First-principles data

| Formula | Space group | Case | Theory | Result | measured |
|---|---|---|---|---|---|
| rhombohedral ordered Ge0.75Si0.25 | R3m | -3% biaxial strain parallel to (10-10) | PET-OMAD-S (machine-learned potential) | lowest ω_opt(Γ) (< 0 if imaginary) 57.83 cm⁻¹ | - |
| MgAl4ZrN6 | Cm | - | PET-OMAD-S (machine-learned potential) | lowest ω_opt(Γ) (< 0 if imaginary) 195.5 cm⁻¹ | - |
| 4H diamond (carbon) | P63/mmc | - | PET-OMat-S (machine-learned potential) | lowest ω_opt(Γ) (< 0 if imaginary) 395.6 cm⁻¹ | - |
| trigonal ordered In0.5Ga0.5N | P3m1 | -2% biaxial strain parallel to (0001) | PBEsol | lowest ω_opt(Γ) (< 0 if imaginary) 100.6 cm⁻¹ | - |
| Fe6PtAu | P4/mmm | - | MACE-MPA-0 (machine-learned potential) | lowest ω_opt(Γ) (< 0 if imaginary) 81.42 cm⁻¹ | - |
| cubic potassium bismuthide | Fm-3m | +1% axial strain in the [110] direction | PBEsol | lowest ω_opt(Γ) (< 0 if imaginary) 52.95 cm⁻¹ | - |
| layered hexagonal AlN | P63/mmc | -0.75% biaxial strain in the (10-10) plane | PBE | lowest ω_opt(Γ) (< 0 if imaginary) 251.4 cm⁻¹; average high-frequency dielectric constant 4.653; long-wavelength index of refraction (isotropic average) 2.157 | unstrained AlN (P63mc): electronic permittivity = 4.6, refractive index = 2.1 (infrared) |
| rhombohedral yttrium scandium nitride YSc4N5 | R-3m | - | PET-OMat-S (machine-learned potential) | lowest ω_opt(Γ) (< 0 if imaginary) 109.3 cm⁻¹ | - |